First-principles data

Q: What does PBEsol give for a 6-atom Ir cluster on α-cristobalite SiO2(101) with 4.9 Cl per nm² (lowest form found, unreacted with the surface) (remark: the same calculation in r2SCAN+rVV10 missed its lab check; may include a change of the surface itself; rests on an intact structure that is metastable against reacting with the surface; the program warned about an electronic state)?
A: The energy to detach one atom as an isolated adatom is 2.77 eV.

Task: estimate the PBEsol result for Nb_3 cluster supported on a MoS2 monolayer (lowest-energy geometry found, no chemical reaction with the support) (remark: the same calculation in r2SCAN+rVV10 missed its lab check; rests on an intact structure that is metastable against reacting with the surface; the program warned about an electronic state).
Answer: energy to detach one atom as an isolated adatom 3.07 eV and binding energy per atom against free atoms (positive if bound) 5.09 eV

Q: What does r2SCAN+rVV10 give for a cluster of 6 Cu atoms on adsorbate-free Ge(100) in the p(2×2) buckled-dimer reconstruction (lowest-energy geometry found, no chemical reaction with the support) (remark: this method missed its lab check; an atom lies within the surface; may include a change of the surface itself; includes the cost of raising sunken adatoms to the surface)?
A: The energy to detach one atom as an isolated adatom is 0.50 eV.

Task: estimate the PBEsol result for a 3-atom Ta cluster on bare TiN(111), ending in Ti (lowest form found, unreacted with the surface) (remark: the same calculation in r2SCAN+rVV10 missed its lab check; includes a change of the slab's own moment; the program warned about an electronic state; the slab's magnetism may be an artefact).
Answer: energy to detach one atom as an isolated adatom 1.50 eV

Task: estimate the r2SCAN+rVV10 result for a cluster of 5 Co atoms on adsorbate-free Si(100) in the p(2×2) buckled-dimer reconstruction (lowest-energy geometry found, no chemical reaction with the support) (remark: this method missed its lab check; an atom lies within the surface; may include a change of the surface itself; rests on an intact structure that is metastable against reacting with the surface; its magnetic state differs between methods).
Answer: energy to detach one atom as an isolated adatom 0.41 eV

Q: What does r2SCAN+rVV10 give for a supported Ni_3 cluster on bare ZrN(100) (lowest-energy geometry found, no chemical reaction with the support) (remark: this method missed its lab check; the program warned about an electronic state)?
A: The energy to detach one atom as an isolated adatom is 0.51 eV.

Q: What does PBEsol give for a 6-atom Mo cluster on fluorinated α-Al2O3(0001), with 15.3 bridging F per nm² (lowest form found, unreacted with the surface) (remark: the same calculation in r2SCAN+rVV10 missed its lab check; rests on an intact structure that is metastable against reacting with the surface)?
A: The energy to detach one atom as an isolated adatom is 5.54 eV.